Sb2Te3, recoiling Sb atom, tetradymite structure, bonded to 6 Te, 140-atom cell at 0 K, at r2SCAN+rVV10's lattice, kicked about 3° off [11-20], 43° from pointing at a bonded neighbour, on a line that passes 0.2 Å from the Sb atom 4.3 Å ahead by r2SCAN molecular dynamics (remark: not checked against measurements) -> threshold displacement energy (for any lasting damage) 7.24 eV